Calculations on Mg$_{2}$CoZn$_{2}$Cu [C2/m, #12] with PBEsol+DMFT yield a largest long-lived d-shell local moment in the paramagnetic state of 0.229 μ_B, a largest instantaneous d-shell magnetic moment of 1.331 μ_B and a mass enhancement m*/m of 1.280.